Calculated properties

When Si4O7S2 in C2/c is calculated with HSE, the theoretical minimum direct band gap is 3.18 eV.
We ran r²SCAN on dysprosium orthogallate in Fddd and found that its shear modulus is 77 GPa and its E is 200 GPa.
When Ta$_2$Pd$_3$Te$_5$ in Pnma is calculated with rev-vdW-DF2, the atomic volume is 24.5 Å³/atom.
We ran the study of doping limits (r²SCAN, against HSE06's band edges) on cation-ordered orthorhombic zinc titanium nitride and found that its p-type doping limit above the VBM is 1.55 eV and its n-type doping limit below the CBM is 0.91 eV.
When Zr5AgIn2 in I4/mcm is calculated with r²SCAN, the magnetic moment per atom is 0.44 μB per atom.
We ran HSE on ThHf2O6 in Pbcn and found that its atomic volume is 13.2 Å³/atom.
We ran GW (G0W0 from r²SCAN) on BeSi3As2 in Cmc21 (start: r²SCAN) and found that its theoretical band gap is 1.55 eV.
We ran r²SCAN+rVV10 on GeSb3Te6 in P21/m and found that its magnetic moment per atom is 0.00 μB per atom.
We ran r²SCAN+rVV10 on chalcopyrite zinc tin diphosphide and found that its shear modulus is 44 GPa and its E is 110 GPa.
When BiMg$_2$FeO$_6$ in R3 is calculated with HSE, the largest local moment is 4.00 μB, the magnetic polarization J is 0.00 T and the energy of the lowest non-ferromagnetic order relative to the ferromagnetic state is -11 meV per magnetic atom.
We ran r²SCAN on La$_3$Sb$_2$Se$_3$ (110) in P4/nmm (remark: on (110), next to La and Sb) and found that its r2SCAN activation energy for H$_2$ dissociation from the gas phase is 0.86 eV, its r2SCAN E$_{act}$ for H$_2$_ads dissociation is 1.00 eV, its H$_2$ dissociation TS energy (r2SCAN) is 0.86 eV and its DFT-r2SCAN energy of side-by-side H$_2$ dissociation products is 0.82 eV.
When Li$_2$LaAlO$_4$ in P3$_1$21 is calculated with HSE, the magnetic moment per atom is 0.00 μB per atom.
We ran HSE on MgAu$_2$GeS$_4$ in I$\bar{4}$2m and found that its theoretical minimum direct band gap is 0.92 eV.
When interstitial H in BiCuS in P1 is calculated with the study of a defect (r²SCAN, against HSE06's band edges), the defect formation energy E$_f$ (E$_F$ at midgap, most favorable chemical potentials) is 0.98 eV.
When PbInGe$_4$N$_7$ in P31c is calculated with r²SCAN, the ρ is 7.06 g/cm3, the energy above the convex hull of competing phases is 71 meV atom⁻¹ and the atomisation energy per atom is 4.21 eV per atom.
We ran r²SCAN on ScPb$_2$ (11$\bar{2}$1) in P6$_2$22 and found that its work function is 3.74 eV.